First-principles data

We ran r2SCAN on ordered Si0.5Sn0.5 in I-4, #82 (-1.6% biaxial strain parallel to (001)) and found that its volume is 26.3 Å³ per atom.
When Zr2Ru3PdSi2Ge in Amm2, #38 is calculated with PBEsol, the formation energy is -0.72 eV per atom.
When SrY2S4 in P2/m is calculated with HSE06, the density is 3.453 g/cm³, the mean distance to the nearest neighbour is 2.756 Å, the lattice constant a is 6.778 Å, the lattice constant b is 4.026 Å, the lattice constant c is 7.270 Å and the β of the conventional cell is 107.4 °. In the lab, SrY2S4 (Th3P4 type, I-43d) shows a density of 4.25 g/cm³ (X-ray density).
We ran rVV10 on C2H6Cu in P2_1/c, #14 and found that its density of states within about 0.4 eV of the Fermi level is 0.097 states/eV per atom.